At the ωB97M-V/SMD//B3LYP-D4 with no outer waters level, the aqueous [Ce(NO$_3$)(H$_2$O)$_8$]²⁺ ion (capped square antiprismatic, doublet, ligand bound by 1 O; ligand, in any protonation state: nitrate) shows a Ce-O(ligand) bond order (Wiberg) of 0.27, a lowest Ce–O(H2O) WBI of 0.28 and a Ce–H₂O Wiberg bond order (highest value) of 0.30.